Simulation summary

* Rh2Al5 (space group P63/mmc): AM05 (remark: doubtful: it includes the strain energy of another functional's geometry) formation enthalpy -0.72 eV/atom